Computed values

* tetragonal Fe5Co2PdNi2 [P4/mmm, #123], pressure: 2 GPa: GGA-PBE average DOS within approximately ±0.2 eV of the Fermi level 1.136 states/eV per atom, spin polarization ratio near the Fermi energy -73.57 %, max. atomic spin moment ms 2.865 Bohr magnetons
* tetragonal CrFe2CoNi8 [P4/mmm, #123]: MACE-MPA-0 (machine-learned potential) lowest zone-center optical phonon frequency (negative if imaginary) 108.5 1/cm
* tetragonal ZnSnO2 [P4mm, #99]: r2SCAN+rVV10 calculated minimum direct band gap 2.102 eV
* orthorhombic In7P5As2 [Imm2, #44], Imm2 ordered phase, 29% dissimilar pairs: PET-OMat-S (machine-learned potential) bulk modulus 55 GPa
* Ga2SeS, sheet, +1% biaxial strain in its plane: CHGNet 0.3.0 (machine-learned potential) (remark: without LO-TO splitting) top zone-centre optical mode 222 1/cm
* hexagonal ordered W0.25Mo0.75Se2 [P-6m2, #187]: HSE06@PBE calculated energy gap 1.29 eV
* tetragonal ordered Zr0.5Ti0.5S2 [P-4m2, #115]: HSE06 hybrid DFT calculated energy gap 1.03 eV
* L12 Ni3Ge: PET-OMAD-S (machine-learned potential) average volume per atom 10.9 Å³/atom
* tetragonal VW2GeSi5 [I4mm, #107]: PET-OMat-S (machine-learned potential) elastic constant C44 164.7 GPa, VRH Poisson's ratio 0.197, polycrystalline P-wave velocity 6.690 km s⁻¹, shear sound speed (polycrystalline) 4.109 km s⁻¹, Debye temperature from elastic constants 564.1 K
* LiVF5 [C2/c]: PBE+U average volume per atom 13.9 Å³/atom
* orthorhombic Cd3Se2Te [Cmc21, #36], -1.2% strain applied along the [100] axis: bond-order (force field) average volume per atom 29.4 Å³/atom
* trigonal PtMoSe3Te [P3m1, #156]: vdW-DF-cx N(EF) 0.469 states/eV per atom
* cubic FePb2TaO6 [Fm-3m, #225]: DFT-LDA net magnetization 0.48 μB/atom
* cubic BaTaO3 [Pm-3m, #221]: r2SCAN meta-GGA average DOS within approximately ±0.2 eV of the Fermi level 0.239 states/eV per atom
* Sb, atomically thin sheet, in-plane strain: +1%, biaxial: DFT-LDA E(ε) − E(0) 1.720 meV/atom, average in-plane stress σ2D (+ tensile, − compressive) 0.739 N/m
* trigonal HfAlTaN3 [P3m1, #156]: PET-OMat-S (machine-learned potential) Hill shear modulus 123.3 GPa, aggregate Young's modulus Y (VRH) 319.4 GPa, elastic constant C11 385.9 GPa, elastic constant C12 170.5 GPa, elastic constant C13 201.5 GPa, elastic constant C33 423.6 GPa